Computed values

formula	symmetry	system	functional	remark	axial hyperfine parameter b of ⁹¹Zr (defined by A∥ = a + 2b) [MHz]
monoclinic ZrO2	P21/c	interstitial Zr, charge +3, spin 1/2, about C1 symmetry, nucleus: Zr with 7 O at 2.01 to 2.26 Å, 2.96 Å from the atom with the most spin	DD-PBE0 on HSE06 geometries	hardly checked against measurements for such a metal; the orbital term is left out, and may be large; the isotropic part lacks core polarization	-1.22